Q: What does PBEsol give for tetragonal CsAuI$_{3}$ (+2.4% biaxial strain in the (100) plane)?
A: The computed bandgap is 0.7 eV.
Experiment gives unstrained CsAuI3 (mixed-valence double perovskite, I4/mmm) a band gap of 1.31 eV (direct).

Q: What does PBE give for ScIn$_{3}$O$_{6}$ (R3)?
A: The computed bandgap is 2.0 eV.